[DFT-LDA] GaMg₂N₄P [Pmn2₁, orthorhombic]: direction-averaged optical dielectric constant = 4.626, mean long-wavelength refractive index = 2.151
[r2SCAN meta-GGA] Cs₂F₄O₂W [C2/m, monoclinic]: direction-averaged optical dielectric constant = 2.598, mean long-wavelength refractive index = 1.612
[DFT (PBEsol)] Al₃InN₄ [P4̄3m, cubic]: direction-averaged optical dielectric constant = 5.358, mean long-wavelength refractive index = 2.315, Δn (ne − no) = 0.000
[DFT (PBEsol)] CaBrF [F-43m]: direction-averaged optical dielectric constant = 3.017, mean long-wavelength refractive index = 1.737, Δn (ne − no) = 0.000
[DFT (PBEsol)] FLu₂NSe [C2/m, monoclinic]: direction-averaged optical dielectric constant = 6.559, mean long-wavelength refractive index = 2.561
[DFT (PBEsol)] Ag₂LiNaS₄Sr₂ [Cm, monoclinic]: direction-averaged optical dielectric constant = 5.857, mean long-wavelength refractive index = 2.420
[DFT (PBEsol)] Cs2Hg3Pb2S8 [P-1] (remark: doubtful): direction-averaged optical dielectric constant = 7.464, mean long-wavelength refractive index = 2.732
[SG4] LiZn2ScSe4 [I-42m], at 0.5 GPa: direction-averaged optical dielectric constant = 6.403, mean long-wavelength refractive index = 2.530, Δn (ne − no) = 0.071
[DFT (PBEsol)] NaLiMgCl4 [P2/m]: direction-averaged optical dielectric constant = 2.719, mean long-wavelength refractive index = 1.649
[SOGGA] O₆PbTa₂ [P4/mmm, tetragonal]: direction-averaged optical dielectric constant = 6.144, mean long-wavelength refractive index = 2.479, Δn (ne − no) = -0.069
[r2SCAN meta-GGA] F₆RbTa [Fm3̄m, cubic]: direction-averaged optical dielectric constant = 1.656, mean long-wavelength refractive index = 1.287, Δn (ne − no) = 0.000
[DFT (PBEsol)] Na₂SbTe₄Y [P2/m, monoclinic], constrained to the Na₂LaSbTe₄ lattice (remark: doubtful): direction-averaged optical dielectric constant = 10.95, mean long-wavelength refractive index = 3.309
[r2SCAN+D4] Cl₆KMgP [P312, trigonal], under biaxial strain of +3.6% in the (101̄0) plane, other dimensions fixed: direction-averaged optical dielectric constant = 2.924, mean long-wavelength refractive index = 1.710
[DFT (PBEsol)] CaCsRbSe₄Th [P2/m, monoclinic]: direction-averaged optical dielectric constant = 5.190, mean long-wavelength refractive index = 2.278
[r2SCAN meta-GGA] AgCl₆Cs₂Rh [Fm3̄m, cubic] (remark: doubtful): direction-averaged optical dielectric constant = 4.759, mean long-wavelength refractive index = 2.182
[DFT (PBEsol)] AgS₄Sn₂Y [P2/m, monoclinic], under uniaxial strain of +2% in the [001] direction (remark: doubtful): direction-averaged optical dielectric constant = 13.83, mean long-wavelength refractive index = 3.719
[DFT (PBEsol)] Br₄Cl₂Cs₅Rb [C2/m, monoclinic]: direction-averaged optical dielectric constant = 2.594, mean long-wavelength refractive index = 1.611
[r2SCAN+D3(BJ)] Zn3Al2S5Se [R3], -1% biaxial strain in the (0001) plane: direction-averaged optical dielectric constant = 5.106, mean long-wavelength refractive index = 2.260, Δn (ne − no) = 0.024
[r2SCAN meta-GGA] Cd2SnSiP4 [I-4], +2.4% biaxial strain in the (110) plane (remark: doubtful): direction-averaged optical dielectric constant = 10.41, mean long-wavelength refractive index = 3.226
[r2SCAN meta-GGA] Br₂F₂KRb [Cmcm, orthorhombic]: direction-averaged optical dielectric constant = 2.679, mean long-wavelength refractive index = 1.637
[r2SCAN meta-GGA] CsLaO₈Te₂ [P3̄m1, trigonal]: direction-averaged optical dielectric constant = 2.653, mean long-wavelength refractive index = 1.629, Δn (ne − no) = -0.022
[DFT (PBEsol)] Br₅ClGaGeRb [P1, triclinic]: direction-averaged optical dielectric constant = 3.663, mean long-wavelength refractive index = 1.914
[r2SCAN+D3(BJ)] Ca5B3O9F [Cm], +1.5% uniaxial strain along [010], other dimensions held: direction-averaged optical dielectric constant = 2.774, mean long-wavelength refractive index = 1.666
[DFT (PBEsol)] FrTl2NbSe2S2 [Fmm2]: direction-averaged optical dielectric constant = 6.798, mean long-wavelength refractive index = 2.607
[DFT (PBEsol)] Al6AsP3Sb2 [P1] (remark: doubtful): direction-averaged optical dielectric constant = 9.915, mean long-wavelength refractive index = 3.149
[DFT (PBEsol)] Cl₂I₄Rb₂Ti [C2/m, monoclinic] (remark: doubtful): direction-averaged optical dielectric constant = 5.567, mean long-wavelength refractive index = 2.360
[DFT (PBEsol)] C₆HfSi₂Ti₃ [P3m1, trigonal] (remark: doubtful): direction-averaged optical dielectric constant = 17.05, mean long-wavelength refractive index = 4.130
[r2SCAN meta-GGA] CdMg₂S₂Se₂Zn [Amm2, orthorhombic]: direction-averaged optical dielectric constant = 4.884, mean long-wavelength refractive index = 2.210
[N12] InN₄Sc₂Y [P2/m, monoclinic] (remark: doubtful): direction-averaged optical dielectric constant = 10.59, mean long-wavelength refractive index = 3.254
[DFT (PBEsol)] AgCuS₆Sc₂Sn₂ [Cm, monoclinic], under uniaxial strain of -1% in the [100] direction (remark: doubtful): direction-averaged optical dielectric constant = 12.57, mean long-wavelength refractive index = 3.545
[r2SCAN meta-GGA] zinc-blende AlAs [F-43m]: direction-averaged optical dielectric constant = 8.211, mean long-wavelength refractive index = 2.865, Δn (ne − no) = 0.000 [experiment: electronic permittivity 8.5, refractive index 2.97 (300 K)]
[DFT (PBEsol)] TeSe3O12 [P2] (remark: doubtful): direction-averaged optical dielectric constant = 5.053, mean long-wavelength refractive index = 2.248